Calculated properties

Within PBEsol, CsNaCdSe2 (I-4m2) is found to have a hole mass (harmonic mean over directions) of 0.456 m_e, a shear modulus (Hill average) of 11.93 GPa, a Young's modulus (Hill average) of 30.16 GPa, an elastic constant C11 of 47.43 GPa and an elastic constant C12 of 12.14 GPa.

trigonal ZrPd2O6 (P-31m, No. 162) was studied in PBEsol, where its hole mass (harmonic mean over directions) equals 1.374 m_e, its shear modulus (Hill average) equals 88.16 GPa, its Young's modulus (Hill average) equals 232.5 GPa, its elastic constant C11 equals 348.2 GPa and its elastic constant C12 equals 175.8 GPa.

trigonal PbCdSe2 (P3m1, No. 156) was studied in r²SCAN+rVV10, where its hole mass (harmonic mean over directions) equals 0.871 m_e.

orthorhombic Cs2AuAs (Cmcm, No. 63) was studied in PBEsol, where its hole mass (harmonic mean over directions) equals 0.805 m_e, its shear modulus (Hill average) equals 6.06 GPa, its Young's modulus (Hill average) equals 16.31 GPa, its Poisson's ratio (Hill average) equals 0.346 and its longitudinal speed of sound in a polycrystal equals 2.009 km/s.

rhombohedral LuScAl2O6 (R3, No. 146) was studied in PBEsol (remark: doubtful), where its hole mass (harmonic mean over directions) equals 0.986 m_e.

tetragonal ordered Ga2Sb0.5As0.5Bi (I-4, No. 82) was studied in MGGAC, where its hole mass (harmonic mean over directions) equals 0.070 m_e.

rhombohedral SrSbH (R3m, No. 160) was studied in LDA (remark: doubtful: the gap is so narrow that the bands may be inverted), where its hole mass (harmonic mean over directions) equals 0.202 m_e.

Within PBEsol, orthorhombic Ga2AlPSb2 (Imm2, No. 44) (remark: doubtful: the gap is so narrow that the bands may be inverted) is found to have a hole mass (harmonic mean over directions) of 0.079 m_e.

rhombohedral Mg2Pb3S3Se2 (R-3m, No. 166) was studied in r2SCAN, where its hole mass (harmonic mean over directions) equals 0.267 m_e.

Within PBEsol, Mg3PbSe4 (I-42m) (remark: doubtful: two programs disagree under PBEsol) is found to have a hole mass (harmonic mean over directions) of 0.789 m_e.

Within EV93, tetragonal ordered Mg0.5Zn0.25Cd0.25S (I-4, No. 82) is found to have a hole mass (harmonic mean over directions) of 0.650 m_e.

rhombohedral ordered In0.8Al0.2P (R3m, No. 160) was studied in LDA, where its hole mass (harmonic mean over directions) equals 0.149 m_e.

Within OFR2, orthorhombic ordered Rb0.75K0.25H (Cmmm, No. 65) (remark: doubtful) is found to have a hole mass (harmonic mean over directions) of 0.994 m_e.

rhombohedral LiZnAs (R-3m, No. 166) was studied in LDA, where its hole mass (harmonic mean over directions) equals 0.173 m_e.

Mg2GeSe4 (I-42m) was studied in HSE06 (remark: doubtful), where its hole mass (harmonic mean over directions) equals 1.324 m_e.

Within LDA, rhombohedral BaBi2S4 (R-3m, No. 166) is found to have a hole mass (harmonic mean over directions) of 0.382 m_e.